r2SCAN meta-GGA run on orthorhombic Pt2GaCrO8 [Cmmm, #65] finished: mean ε2 over 800–2500 nm (interband only, no Drude term) = 7.1
r2SCAN meta-GGA run on tetragonal Ti4CO [I41md, #109] finished: ωp = 2.70 eV, rms band velocity at the Fermi level = 3.15 ×10⁵ m/s, ρλ = 22.7 ×10⁻¹⁶ Ω m², smallest principal plasma frequency = 2.28 eV, maximum plasma frequency = 3.39 eV, product of bulk resistivity and mean free path (ρ0λ) along the optimal axis = 14.0 ×10⁻¹⁶ Ω m²
r2SCAN meta-GGA run on orthorhombic Zr3Ir2CuZn2Al [Amm2, #38] finished: optical reflectivity R at 450 nm = 53 %, optical reflectivity R at 550 nm = 57 %, optical reflectivity R at 633 nm = 56 %, optical reflectivity R at 650 nm = 57 %
r2SCAN+rVV10 run on orthorhombic Cs2Cu2ZrS4 [C222, #21] finished: ΔE_hull = 44 meV atom⁻¹, cohesive energy of the solid = 4.39 eV/atom, density = 4.45 g/cm³
r2SCAN+rVV10 run on tetragonal K5AgI4 [I4/mmm, #139] finished: K–Ag nearest-neighbor distance = 3.46 Å, K–I nearest-neighbor distance = 3.48 Å
r2SCAN+U run on triclinic Mg2InMoO6 [P1, #1] finished: effective density of states in the valence band at room temperature = 7.7e+20 cm⁻³, valence-band separation Ev1 − Ev2 within the VBM spin channel = 1.49 eV, magnitude of the VBM offset between spin channels = 1.50 eV
r2SCAN+rVV10 run on cubic Sr3BiI3 [Pm-3m, #221] finished: Sr–Bi nearest-neighbor distance = 3.34 Å, Sr–I nearest-neighbor distance = 3.34 Å
r2SCAN meta-GGA run on tetragonal YbBi2O4Br [P4/mmm, #123] finished: valence-band separation Ev1 − Ev2 within the VBM spin channel = 0.02 eV
r2SCAN meta-GGA run on rhombohedral TlAg2ScF6 [R-3, #148] finished: theoretical lowest direct bandgap = 3.85 eV, theoretical electronic band gap Eg with SOC included = 3.58 eV
r2SCAN + SOC run on rhombohedral CsTlBr2 [R-3m, #166] finished: valence-band spin splitting = 0.00 meV, valence-band spin-splitting coefficient α = 0.00 eV Å, CB spin splitting = 0.00 meV, spin-splitting strength α in the conduction band = 0.00 eV Å
r2SCAN + SOC run on triclinic C12H17NO3 [P-1, #2] finished: valence-band spin splitting = 0.00 meV, valence-band spin-splitting coefficient α = 0.00 eV Å, CB spin splitting = 0.00 meV, spin-splitting strength α in the conduction band = 0.00 eV Å
r2SCAN meta-GGA run on TiCr4Al [F-43m] finished: volume per atom = 12.9 Å³ per atom